Simulation summary

alpha-alumina, Mg-on-Al substitution complexed with a N-on-O substitution, charge 0, spin 1, about C1 symmetry, nucleus: Al with 5 O at 1.80 to 1.94 Å and 1 N at 2.25 Å, 2.25 Å from the atom with the most spin
functional: PBEsol on HSE06 geometries
remark: the isotropic part lacks core polarization
isotropic component of the aluminum-27 hyperfine interaction: -5.65 MHz
²⁷Al anisotropic hyperfine constant b (A∥ = a + 2b): 2.04 MHz

AlN (aluminum nitride), Ti-on-Al substitution complexed with an interstitial H atom, charge -2, spin 1, about Cs symmetry, nucleus: Al with 4 N at 1.83 to 1.91 Å, 3.23 Å from the atom with the most spin, mean of 2 alike
functional: HSE06
remark: the isotropic part lacks core polarization
isotropic component of the aluminum-27 hyperfine interaction: 5.45 MHz
²⁷Al anisotropic hyperfine constant b (A∥ = a + 2b): 0.52 MHz

HfZrO4 (space group Pc), Al on Zr's site next to F on O's site, polar orthorhombic phase, Hf and Zr in alternate (001) planes, charge -1, spin 1/2, on the O site with 1 Hf and 2 Zr at a mean 2.11 Å, about C1 symmetry, nucleus: Al with 5 O at 1.90 to 1.98 Å and 1 F at 1.93 Å, part of the defect, 3.95 Å from the atom with the most spin
functional: PBEsol on HSE06 geometries
remark: the isotropic part lacks core polarization
isotropic component of the aluminum-27 hyperfine interaction: -0.28 MHz
²⁷Al anisotropic hyperfine constant b (A∥ = a + 2b): -0.27 MHz